DFT results

compound & space group & case & observed & functional & remark & work function [eV] \\
\hline
tetragonal CrSi & P4/nmm & (001)-oriented surface, thickness t = 10.3 Å & CrSi (P213): work function = 3.47 eV (298 K) & PBEsol & - & 3.92 \\
BaScSi & P4/nmm & (101) surface, 8.0 Å film & - & r2SCAN & - & 3.37 \\
C14 CeOs2 & P63/mmc & (10-10) surface, 13.8 Å film & - & r2SCAN & - & 3.01 \\
MoNi2Zn & P4/mmm & (110) surface, 11.1 Å film & - & r²SCAN+rVV10 & - & 4.54 \\
hexagonal Ta$_2$BP & P6$_3$/mmc & (11$\bar{2}$0)-oriented surface, thickness t = 8.3 Å & - & vdW-DF2 & - & 4.34 \\
tetragonal Au$_2$Zn$_2$In & P4/mbm & (100)-oriented surface, thickness t = 3.9 Å & - & rev-vdW-DF2 & doubtful & 4.56 \\
tetragonal MgAgSn & I4/mmm & (110)-oriented surface, thickness t = 9.0 Å & - & PBEsol & - & 4.03 \\
tetragonal ordered Ta$_{0.5}$Nb$_{2.5}$W & I4/mmm & (100)-oriented surface, thickness t = 11.4 Å & - & HISS & - & 4.79 \\
WSi & P4/nmm & (101) surface, 11.0 Å film & - & LDA & - & 4.96 \\
Ta$_3$WMn$_2$ & - & (101) thin film, roughly 12 Å in thickness, a {310} face of the cubic parent, outermost manganese substituted with iron & - & r2SCAN & doubtful & 4.21 \\
orthorhombic Y$_2$Ni$_2$Ga & Immm & (010)-oriented surface, thickness t = 10.6 Å & - & HSE06 & - & 3.44 \\
Ti3Ga & Pmmn & (001) surface, 10.2 Å film & - & r2SCAN & - & 3.95 \\
hexagonal U$_2$Ni$_3$Al & P6$_3$/mmc & (10$\bar{1}$0)-oriented surface, thickness t = 4.5 Å & - & LDA & - & 3.72 \\
rhombohedral Ru$_5$Ni$_2$ & R$\bar{3}$m & (0001)-oriented surface, thickness t = 14.8 Å & - & r²SCAN+SOC & - & 5.34 \\
orthorhombic MgOsO$_4$ & Cmmm & (010)-oriented surface, thickness t = 16.2 Å & - & rev-vdW-DF2 & - & 5.97 \\
orthorhombic ScSbTe & Pnma & (100)-oriented surface, thickness t = 15.0 Å & - & HSE06 & - & 4.85 \\